DFT results

Within r²SCAN with spin–orbit coupling, C16H12N2O5Zn [P2_1] is found to have a valence spin splitting of 0.00 meV and a conduction spin splitting of 0.00 meV.
Within r²SCAN with spin–orbit coupling, NaAc2InTe4 [P2/m] is found to have a valence spin splitting of 0.00 meV, a valence spin splitting coefficient α of 0.00 eV Å, a conduction spin splitting of 0.00 meV and a conduction spin splitting coefficient α of 0.00 eV Å.
Ca2HfZrN4 [P2/m] was studied in r²SCAN with spin–orbit coupling, where its valence spin splitting equals 0.00 meV, its valence spin splitting coefficient α equals 0.00 eV Å, its conduction spin splitting equals 0.00 meV and its conduction spin splitting coefficient α equals 0.00 eV Å.
Li2SbBS4 [Pmn21] was studied in r²SCAN with spin–orbit coupling, where its valence spin splitting equals 0.00 meV and its conduction spin splitting equals 0.00 meV.
Within r²SCAN with spin–orbit coupling, Ag2 O7 W2 [C2/m] is found to have a valence spin splitting of 0.00 meV, a valence spin splitting coefficient α of 0.00 eV Å, a conduction spin splitting of 0.00 meV and a conduction spin splitting coefficient α of 0.00 eV Å.
Within r²SCAN with spin–orbit coupling, MgCrO4·11H2O [P-1] is found to have a valence spin splitting of 0.00 meV, a valence spin splitting coefficient α of 0.00 eV Å, a conduction spin splitting of 0.00 meV and a conduction spin splitting coefficient α of 0.00 eV Å.
Within r²SCAN with spin–orbit coupling, Y2MgTe4 [Fd-3m] is found to have a valence spin splitting of 0.00 meV, a valence spin splitting coefficient α of 0.00 eV Å, a conduction spin splitting of 0.00 meV and a conduction spin splitting coefficient α of 0.00 eV Å.
Within r²SCAN with spin–orbit coupling, O4 Rb4 Th1 [C2/m] is found to have a valence spin splitting of 0.00 meV, a valence spin splitting coefficient α of 0.00 eV Å, a conduction spin splitting of 0.00 meV and a conduction spin splitting coefficient α of 0.00 eV Å.
Within r²SCAN with spin–orbit coupling, F12 Ga3 K2 Tl1 [R-3m] is found to have a valence spin splitting of 0.00 meV, a valence spin splitting coefficient α of 0.00 eV Å, a conduction spin splitting of 0.00 meV and a conduction spin splitting coefficient α of 0.00 eV Å.
CaMgAsI [R-3m] was studied in r²SCAN with spin–orbit coupling, where its valence spin splitting equals 0.00 meV, its valence spin splitting coefficient α equals 0.00 eV Å, its conduction spin splitting equals 0.00 meV and its conduction spin splitting coefficient α equals 0.00 eV Å.
Ag1 Cl4 Cu2 K1 [I222] was studied in r²SCAN with spin–orbit coupling, where its valence spin splitting equals 0.00 meV and its conduction spin splitting equals 0.00 meV.
Within r²SCAN with spin–orbit coupling, Bi2 Ca4 O1 [I4/mmm] is found to have a valence spin splitting of 0.00 meV, a valence spin splitting coefficient α of 0.00 eV Å, a conduction spin splitting of 0.00 meV and a conduction spin splitting coefficient α of 0.00 eV Å.